Simulation summary

Compound	System	Theory	Remark	Thermochemical onset at 0 K [eV]
gas-phase dissociative electron attachment e⁻ + Cu(OH)(Me-amd) → Cu(OH)⁻ + Me-amd	Me-amd: N,N'-dimethylacetamidinato	ωB97M-V//ωB97X-D3(BJ)	not checked against measurements	1.76
gas-phase dissociative electron attachment e⁻ + nPrCHO → nPr⁻ + HCO	parent molecule: butanal	r2SCAN-D4//ωB97X-D3(BJ)	not checked against measurements	3.48
gas-phase dissociative electron attachment e⁻ + Sn(tBu)(NMe2) → Sn(tBu) + NMe2⁻	-	PBE0-D3(BJ)//ωB97X-D3(BJ)	not checked against measurements	2.14
dissociative ionization of gas-phase CF2ICF2I by electron impact to give CF2ICF2⁺ + I + 2e⁻	parent molecule: tetrafluoro-1,2-diiodoethane	PBE0-D3(BJ)//ωB97X-D3(BJ)	-	10.52
dissociative attachment of a free electron to WCl5 (gas phase, products WCl4⁻ and Cl)	-	r2SCAN-D4//ωB97X-D3(BJ)	not checked against measurements	0.96
dissociative ionization of gas-phase GaH(OH2) by electron impact to give Ga(OH2)⁺ + H + 2e⁻	-	B2GP-PLYP-D3(BJ)//ωB97X-D3(BJ)	not checked against measurements	7.86
dissociative ionization of gas-phase SiH2F2 by electron impact to give SiH2F⁺ + F + 2e⁻	-	CCSD(T)//ωB97X-D3(BJ)	not checked against measurements	14.90
gas-phase dissociative electron attachment e⁻ + W(SiMe3)F5 → WF5⁻ + SiMe3	-	B2GP-PLYP-D3(BJ)//ωB97X-D3(BJ)	not checked against measurements	-0.21
the gas-phase dissociative electron attachment e⁻ + GeCl(OH) → Ge(OH) + Cl⁻	-	B2GP-PLYP-D3(BJ)//ωB97X-D3(BJ)	not checked against measurements	0.75
gas-phase dissociative ionization e⁻ + TiF4(NMe3) → TiF4⁺ + NMe3 + 2 e⁻	-	PBE0-D3(BJ)//ωB97X-D3(BJ)	not checked against measurements	15.21
gas-phase dissociative electron attachment e⁻ + AlH2Ph → AlHPh + H⁻	-	B2GP-PLYP-D3(BJ)//ωB97X-D3(BJ)	not checked against measurements	3.04
gas-phase ion-pair formation e⁻ + CF3CH=CHF → CF3CCHF⁺ (rearranged) + H⁻ + e⁻	parent molecule: (E)-1,3,3,3-tetrafluoropropene	PBE0-D3(BJ)//ωB97X-D3(BJ)	not checked against measurements	11.89
fragmentation of gaseous CF3NO into CF3 and NO⁻ upon electron capture	parent molecule: trifluoronitrosomethane	PBE0-D3(BJ)//ωB97X-D3(BJ)	not checked against measurements	1.37
gas-phase dissociative electron attachment e⁻ + furan → C4H3O (SMILES [c]1ccoc1) + H⁻	-	CCSD(T)//ωB97X-D3(BJ)	not checked against measurements	4.39
the gas-phase dissociative ionization e⁻ + MgH(iPr) → MgH + iPr⁺ + 2 e⁻	-	CCSD(T)//ωB97X-D3(BJ)	not checked against measurements	9.64
gas-phase dissociative ionization e⁻ + Sb(SiMe3)2 → Sb(SiMe3)⁺ (rearranged) + SiMe3 + 2 e⁻	-	CCSD(T)//ωB97X-D3(BJ)	not checked against measurements	10.24
the gas-phase dissociative ionization e⁻ + SnH2Me → SnH2 + CH3⁺ + 2 e⁻	-	B2GP-PLYP-D3(BJ)//ωB97X-D3(BJ)	not checked against measurements	11.44
dissociative attachment of a free electron to POCl (gas phase, products PO⁻ and Cl)	-	B2GP-PLYP-D3(BJ)//ωB97X-D3(BJ)	not checked against measurements	2.60
neutral loss of OH on electron ionization of gaseous IrO(OH) (products: IrO⁺ + OH + 2 e⁻)	-	ωB97M-V//ωB97X-D3(BJ)	not checked against measurements	13.74
Sr⁺ formation with allyl radical loss by electron impact in the gas phase (e + Sr(C3H5) → Sr⁺ + C3H5 + 2e)	-	PBE0-D3(BJ)//ωB97X-D3(BJ)	not checked against measurements	7.25
gas-phase ion-pair formation e⁻ + Si2H5(NiPr2) → SiH3SiHN(CH(CH3)2)2⁺ + H⁻ + e⁻	parent molecule: (diisopropylamino)disilane	B2GP-PLYP-D3(BJ)//ωB97X-D3(BJ)	not checked against measurements	8.73
dissociative ionization of gas-phase LaF2 by electron impact to give LaF⁺ + F + 2e⁻	-	r2SCAN-D4//ωB97X-D3(BJ)	not checked against measurements	12.19
gas-phase ion-pair formation e⁻ + PH2(OSiMe3) → PH(OSiMe3)⁺ + H⁻ + e⁻	-	B2GP-PLYP-D3(BJ)//ωB97X-D3(BJ)	not checked against measurements	10.06
electron ionization of gaseous IBr with loss of a neutral bromine atom to leave I⁺ + 2e⁻	-	B2GP-PLYP-D3(BJ)//ωB97X-D3(BJ)	not checked against measurements	11.91
fragmentation of gaseous In(OAc)3 into In(OAc)2 and OAc⁻ upon electron capture	-	PBE0-D3(BJ)//ωB97X-D3(BJ)	not checked against measurements	0.88
the gas-phase dissociative ionization e⁻ + AlMe2(OCH2CF3) → AlMe2 + OCH2CF3⁺ (rearranged) + 2 e⁻	-	B2GP-PLYP-D3(BJ)//ωB97X-D3(BJ)	not checked against measurements	13.01
gas-phase dissociative ionization e⁻ + SiMe2(NCO) → SiMe2 + NCO⁺ + 2 e⁻	-	PBE0-D3(BJ)//ωB97X-D3(BJ)	not checked against measurements	15.98
gas-phase dissociative ionization e⁻ + Sn(NHMe)4 → Sn(NHMe)3⁺ + NHMe + 2 e⁻	-	B2GP-PLYP-D3(BJ)//ωB97X-D3(BJ)	not checked against measurements	8.96
the gas-phase dissociative ionization e⁻ + AlH(vinyl) → Al(vinyl) + H⁺ + 2 e⁻	-	r2SCAN-D4//ωB97X-D3(BJ)	not checked against measurements	15.80
SiH3N⁺ (isomerized) + SiH3 + 2e⁻ channel in electron-impact ionization of gas-phase NSi2H6	parent molecule: disilylaminyl radical	B2GP-PLYP-D3(BJ)//ωB97X-D3(BJ)	not checked against measurements	11.00
the gas-phase dissociative ionization e⁻ + TiMeCl3 → TiMeCl2⁺ + Cl + 2 e⁻	-	CCSD(T)//ωB97X-D3(BJ)	not checked against measurements; some of this molecule's thresholds have a large triples correction	12.51
the gas-phase dissociative electron attachment e⁻ + InOI → InI + O⁻	-	CCSD(T)//ωB97X-D3(BJ)	not checked against measurements	1.02